Simulation summary

Compound, Symmetry, Case, Method, Remark, Zirconium-91 principal hyperfine coupling (smallest in magnitude) [MHz], ⁹¹Zr principal hyperfine coupling constant of intermediate magnitude [MHz], Zirconium-91 principal hyperfine coupling (largest in magnitude) [MHz]
zircon (ZrSiO4), -, "missing O atom next to a substitutional F impurity at the O site, charge 0, spin 1/2, about Cs symmetry, nucleus: Zr with 6 O at 2.11 to 2.27 Å and 1 F at 2.28 Å, 3.07 Å from the atom with the most spin", hybrid DFT (HSE06), "hardly checked against measurements for such a metal; this charge is never the stable one; much of the isotropic part may be the PAW potential's error; the isotropic part is numerically unsure by about 3 MHz; the orbital term is left out, and may be large; the isotropic part lacks core polarization", -36.6, -39.2, -73.6
hexagonal lanthanum oxide, P-3m1, "substitutional Zr impurity at the La site next to a substitutional N impurity at the O site, charge +1, spin 1/2, on the O site with 6 La at a mean 2.73 Å, about C1 symmetry, nucleus: Zr with 5 O at 2.05 to 2.22 Å and 1 N at 2.34 Å, part of the defect, 2.34 Å from the atom with the most spin", hybrid DFT (HSE06), this charge is never the stable one; the isotropic part is numerically unsure by about 3 MHz; the isotropic part lacks core polarization, 7.72, 8.86, 9.85
ordered Hf0.5Zr0.5O2, Pc, "substitutional S impurity at the O site, polar orthorhombic phase, Hf and Zr in alternate (001) planes, charge +3, spin 1/2, on the O site with 2 Hf and 1 Zr at a mean 2.11 Å, about C1 symmetry, nucleus: Zr with 7 O at 1.97 to 2.37 Å, 4.38 Å from the atom with the most spin", hybrid DFT (HSE06), this charge is never the stable one; the isotropic part is numerically unsure by about 3 MHz; the isotropic part lacks core polarization, 0.14, 0.32, -14.0
monoclinic zirconia, -, "substitutional Ti impurity at the Zr site next to a substitutional La impurity at the Zr site, charge -2, spin 1/2, about C1 symmetry, nucleus: Zr with 7 O at 2.05 to 2.32 Å, 3.55 Å from the atom with the most spin", hybrid DFT (HSE06), hardly checked against measurements for such a metal; the isotropic part is numerically unsure by about 3 MHz; the isotropic part lacks core polarization, -3.61, -3.92, -4.80